Calculated properties

According to optB88-vdW//rev-vdW-DF2, the reaction Al(CH3CH(CH2)CH3)2* + ZrCp2Cl2* → Al(CH3CH(CH2)CH3)2Cl* + ZrCp2Cl* on Al-terminated D023-ZrAl3(110) (remark: the same calculation in rev-vdW-DF2 missed its lab check) has an activation energy relative to the separately adsorbed reactants of 0.54 eV.

According to optB88-vdW//rev-vdW-DF2, the reaction Al(C2H5)* + H* → Al* + C2H6* on Al/Cu-terminated θ-CuAl2(101) (remark: the same calculation in rev-vdW-DF2 missed its lab check) has an activation energy relative to the separately adsorbed reactants of 1.55 eV.

At the RPBE//rev-vdW-DF2 level, Ni(tmeda)Cl₂* + Al(CH₃)₂Cl* → Ni(tmeda)Cl* + Al(CH₃)₂Cl₂* on Al-terminated NiAl(100) (tmeda: tetramethylethylenediamine) (remark: the barrier may be far too high, as the path may not begin at the reactant's lowest pose) shows an activation energy relative to the separately adsorbed reactants of 1.30 eV.

According to rev-vdW-DF2, Al(CH₃)₃Cl(a) + CoCl(a) → Al(CH₃)₂Cl(a) + Co(CH₃)Cl(a) on a Co(0001) surface (remark: this method missed its lab check; a bond is so stretched that an adsorbate may be little more than its pieces; the barrier may be far too high, as the path may not begin at the reactant's lowest pose; only an estimate, as no saddle converged; a reactant or product has no intact minimum) has an activation energy relative to the separately adsorbed reactants of 0.49 eV.

According to RPBE//rev-vdW-DF2, the reaction RuCp2* + O* → Ru(Cp)* + cyclo[CH(O)CHCHCHCH]* on Ru(10-15) precovered with 8.9 O per nm² (surface cell area 1.69 nm²) (remark: the layer rearranges into a higher form than its reference, and a lower one may exist; an adsorbate's ring lies on the surface, and has nearly left its metal; the layer rearranges into a lower form than its reference; the layer has a lower arrangement that the search missed; the barrier may be far too high, as the path may not begin at the reactant's lowest pose; the search may have missed a lower arrangement of the layer; the barrier may be too low, as DFT didn't follow the whole path; a lower path may have been missed; only an estimate, as no saddle converged) has an activation energy relative to the separately adsorbed reactants of 1.16 eV.

At the rev-vdW-DF2 level, the reaction MoO2Cl2* + Si* → MoO2Cl* + SiCl* on Mo(321) precovered with 5.4 Si per nm² (1.11 nm² cell) (remark: this method missed its lab check on clean surfaces' barriers; it may split as it lands; the barrier may be too low, as DFT didn't follow the whole path) shows an activation energy relative to the separately adsorbed reactants of 0.94 eV.

At the optB88-vdW//rev-vdW-DF2 level, the Ir(100) surface step EtC₅H₄(a) + O(a) → cyclo[C(CH₂CH₂)CHCHCHCH](a) + OH(a) (remark: the same calculation in rev-vdW-DF2 missed its lab check) shows an activation energy relative to the separately adsorbed reactants of 1.01 eV.

According to optB88-vdW//rev-vdW-DF2, the reaction Ni(tmeda)(CH3)Cl* + H* → Ni(tmeda)Cl* + CH4* on Al-terminated Ni2Al3(10-11) (tmeda: tetramethylethylenediamine) (remark: the same calculation in rev-vdW-DF2 missed its lab check; a bond is so stretched that an adsorbate may be little more than its pieces; the barrier may be far too high, as the path may not begin at the reactant's lowest pose; only an estimate, as no saddle converged; further bonds break past the saddle) has an activation energy relative to the separately adsorbed reactants of 2.72 eV.

At the r2SCAN+rVV10//rev-vdW-DF2 level, N₂H₄* + I* -> NH₂NH* + HI* on Cu (111) (remark: the same calculation in rev-vdW-DF2 missed its lab check; the path's real top is probably higher; a lower minimum lies just before the saddle; only an estimate, as no saddle converged) shows an activation energy relative to the separately adsorbed reactants of 1.85 eV.

At the rev-vdW-DF2 level, the surface step Si₃H₈* + F* → SiH₃SiH₂SiH₂* + HF* on the Si/Ti-terminated (0001) face of Ti₅Si₃ (remark: this method missed its lab check; the program warned about an electronic state; a much lower path may exist; only an estimate, as no saddle converged) shows an activation energy relative to the separately adsorbed reactants of 2.34 eV.

According to RPBE//rev-vdW-DF2, the elementary step Al(CH₃)₃(ads) + CuCl(ads) → Al(CH₃)₃Cl(ads) + Cu(ads) on η2-CuAl(001) (Al/Cu termination, axes b < c < a) (remark: only an estimate, as no saddle converged; further bonds break past the saddle) has an activation energy relative to the separately adsorbed reactants of 0.75 eV.

According to RPBE//rev-vdW-DF2, the surface step Si₂H₆* + Br* → SiH₃SiH₂* + HBr* on Si-terminated tetragonal WSi₂(112) with 6.4 Br per nm² already adsorbed (surface cell area 1.24 nm²) (remark: the surface itself rearranges; the layer rearranges into a higher form than its reference, and a lower one may exist; the layer has a lower arrangement that the search missed) has an activation energy relative to the separately adsorbed reactants of 2.57 eV.

According to RPBE//rev-vdW-DF2, the reaction Rh(acac)(CO)2* + O* → Rh(CO)2* + CH3C(O)2CHC(CH3)O* on Rh(211) precovered with 7.9 O per nm² (1.78 nm² cell, acac: acetylacetonate) (remark: the surface itself rearranges; the layer rearranges into a higher form than its reference, and a lower one may exist; the barrier may be too low, as DFT didn't follow the whole path; DFT didn't follow the whole path) has an activation energy relative to the separately adsorbed reactants of 2.13 eV.

At the RPBE//rev-vdW-DF2 level, the reaction MoBr4* + H* → MoBr3* + HBr* on Si-terminated tetragonal MoSi2(112) precovered with 7.3 H per nm² (1.24 nm² cell) (remark: the surface itself rearranges; the layer rearranges into a higher form than its reference, and a lower one may exist; only an estimate, as no saddle converged) shows an activation energy relative to the separately adsorbed reactants of 1.75 eV.

According to optB88-vdW//rev-vdW-DF2, the reaction Ni(CH2CHCH2)* + H* → Ni* + CH3CHCH2* on Ni/Si-terminated NiSi(010) (axes b < a < c) (remark: the same calculation in rev-vdW-DF2 missed its lab check) has an activation energy relative to the separately adsorbed reactants of 1.03 eV.

According to rev-vdW-DF2, the reaction Hf(CH3O)(MeCp)2(NH2)* + H* → Hf(MeCp)2(NH2)* + CH3OH* on Hf/N-terminated HfN(100) (remark: this method missed its lab check; the barrier may be too low, as DFT didn't follow the whole path; the barrier may be far too high, as the path may not begin at the reactant's lowest pose) has an activation energy relative to the separately adsorbed reactants of 3.12 eV.